First-principles data

Within vdW-DF-cx, Bi substituting for Cd (next to 4 Se) in ordered CdSe<sub>0.8</sub>Te<sub>0.2</sub> in No. 8 (1 in 15) (remark: doubtful: it includes the strain energy of another functional's geometry) is found to have a ΔE<sub>sub</sub> of 1.9 eV.
Within DFT-r2SCAN, S substituting for As (next to 3 Ga and 1 In) in Ga<sub>4</sub>In<sub>3</sub>P<sub>5</sub>As<sub>2</sub> in No. 8 (1 in 4) (remark: doubtful) is found to have a ΔE<sub>sub</sub> of 0.4 eV.